DFT results

With r²SCAN+rVV10, we obtain for a freestanding (10-10)-oriented α-Al2O3 (corundum structure, R-3c) film 12 cation layers thick (indexed on a 4.8 × 4.8 × 13.0 Å cell, with 2 × (3 O replaced by 2 N) on each face per 62 Å² cell) (remark: not checked against measurements) a mean d(M–O_3c) at the surface of 1.82 Å and an avg. Bader charge of surface O (CN = 3) of -1.67 e.